- ordered Hg₀.₇₅Cd₀.₂₅Se₀.₅Te₀.₅ (space group Pmm2): DFT (LDA) (remark: doubtful: it includes the strain energy of another functional's geometry) formation energy -0.22 eV/atom
- Ag2HfI6 (space group R-3), on the lattice of Na2HfI6: evGW0@r2SCAN calculated smallest direct gap 3.162 eV
- TaW2B6 (space group R-3m): DFT-r2SCAN density of states within about 0.4 eV of the Fermi level 0.306 states/eV per atom, highest zone-centre vibration of the computed cell 899.8 cm⁻¹
- ZrSn3S8 (space group R-3m): optB86b-vdW (remark: doubtful: it includes the strain energy of another functional's geometry) formation energy -0.79 eV/atom
- RhAg₂ (space group I4/mmm): DFT-HSE06 (remark: without LO-TO splitting) highest zone-center phonon frequency 170 cm-1
- Ir₃Ru (space group P4/mmm): DFT-HSE06 calculated band gap 0.00 eV
- EuMnCoP₂ (space group I4̄m2): DFT-PBEsol density 7.514 g/cm³, mean distance to the nearest neighbour 2.362 Å, lattice constant a 3.791 Å, lattice constant c 10.08 Å, mean distance from the Mn site to its 4 nearest neighbours 2.194 Å
- Zr3Sc3Ru2Pd4 (space group I4/mmm), -0.8% biaxial strain in the (110) plane: r2SCAN+SOC density of states within about 0.4 eV of the Fermi level 0.634 states/eV per atom, energy relative to the unstrained cell 1.812 meV/atom, mean in-plane stress, positive in tension -2.048 GPa